DFT results

[PBE+D3] cubic Sr1 Tl1 (Pm-3m): K_0 = 23 GPa
[DFT-r2SCAN] InS (indium(II) sulfide), 2D sheet, ε = +2.4% along the shortest lattice translation, zero transverse strain: electron band mass = 0.25 m₀
[DFT-r2SCAN] BiTaSe4 (P-6m2), -3% biaxial strain in the (0001) plane: average DOS within approximately ±0.2 eV of the Fermi level = 0.734 states/eV per atom
[DFT (LDA)] TaNbN2 (Imm2): density ρ = 11.93 g/cm^3, avg. NN distance r_NN = 2.196 Å, lattice constant a = 2.873 Å, b-axis length = 2.874 Å, unit cell dimension c = 10.18 Å, mean distance d_avg of the 6 nearest atoms from the N site = 2.209 Å
[PET-MAD-S 1.6 (machine-learned potential)] Hg3Se2 (P-421m) (remark: without LO-TO splitting): highest optical phonon frequency at Γ = 223 cm-1
[DFT (LDA)] orthorhombic O5 V1 W1 (Pmn21) (remark: doubtful: it includes the strain energy of another functional's geometry): formation energy from the elements = -2.54 eV per atom
[DFT-PBE] tetragonal Fe3 Pd2 Pt1 (P4/mmm): lattice constant a = 2.717 Å, unit cell dimension c = 11.30 Å, density ρ = 11.46 g/cm^3, avg. NN distance r_NN = 2.687 Å
[DFT-r2SCAN] orthorhombic Ba2 O6 Sc1 Ta1 (Pmm2), uniaxial strain ε = -3% along [100]: lattice constant a = 3.981 Å, b-axis length = 8.379 Å, unit cell dimension c = 4.177 Å, density ρ = 7.111 g/cm^3, avg. NN distance r_NN = 2.135 Å, shortest center-to-vertex distance in the Ba coordination polyhedron = 2.763 Å
[DFT-PBE] cubic BaSnO3 (Pm-3m): softest optical mode frequency at q = 0 (negative if unstable) = 119.3 cm-1, Δn (n_e − n_o) = 0.000
[DFT (LDA)] orthorhombic Mo1 Se4 Ti1 (Pmma), P = 1 GPa: average DOS within approximately ±0.4 eV of the Fermi level = 0.616 states/eV per atom
[HSE06@PBE] MgZnO2 (P-4m2): computed band gap E_g = 3.65 eV; vs measured: Mg0.5Zn0.5O (alloy): band gap 4.5 eV (film)
[DFT-PBEsol] alpha-quartz-type ferric orthophosphate (P3121), (11-20) biaxial strain, ε = -1.5% (remark: not the ground state; doubtful: the result may have an error that comes from the set-up or the analysis): harmonic mean of the directional hole effective masses = 3.844 m₀
[PET-OMat-S (machine-learned potential)] ZrCl3 (P63/mcm) (remark: doubtful: it includes the strain energy of another functional's geometry): formation energy from the elements = -1.94 eV per atom; vs measured: ZrCl3 (phase not stated): formation enthalpy -170.7 kcal/mol, or -1.851 eV/atom (298 K)
[DFT-r2SCAN] cubic TiO2 (titanium(IV) oxide) (Fd-3m): computed band gap E_g = 3.83 eV; vs measured: TiO2 (phase not stated): band gap 3.2 eV
[HSE06@PBE] tetragonal ordered Sn0.5Si0.5C (P-4m2), (100) biaxial strain, ε = -1%: computed smallest valence-to-conduction band gap at the same k-point = 2.817 eV
[DFT-PBE] tetragonal Al2 Nb1 (I4/mmm): softest optical mode frequency at q = 0 (negative if unstable) = 216.0 cm-1
[DFT-PBE] MoMnN (I-4m2): density ρ = 8.212 g/cm^3, avg. NN distance r_NN = 2.021 Å, lattice constant a = 4.162 Å, unit cell dimension c = 7.698 Å, mean distance d_avg of the 3 nearest atoms from the Mo site = 2.068 Å
[TPSS] Fe7Co4Ni3 (Pm): computed band gap E_g = 0.00 eV
[DFT-PBE] MgZnSe2 (R3m): lattice constant a = 4.141 Å, unit cell dimension c = 20.36 Å, density ρ = 4.081 g/cm^3, avg. NN distance r_NN = 2.509 Å
[DFT-PBE] monoclinic Cu2 Pt1 (C2/m), (001) biaxial strain, ε = +3%: average DOS within approximately ±0.2 eV of the Fermi level = 0.435 states/eV per atom, strain energy = 16.95 meV atom⁻¹, avg. in-plane stress (+ = tension) = 6.840 GPa
[DFT-PBE] TaNbS5 (Pmn21): harmonic mean of the directional hole effective masses = 0.984 m₀
[rev-vdW-DF2] SnGeBi2Te5 (R3m), +2.4% biaxial strain in the (0001) plane: strain energy = 7.111 meV atom⁻¹, avg. in-plane stress (+ = tension) = 1.425 GPa
[DFT-PBE] HfTa3Si4 (Pmma) (remark: doubtful: it includes the strain energy of another functional's geometry): formation energy from the elements = -0.27 eV per atom
[PET-MAD-S 1.6 (machine-learned potential)] rhombohedral Cu1 Li1 (R-3m): formation energy from the elements = 0.02 eV per atom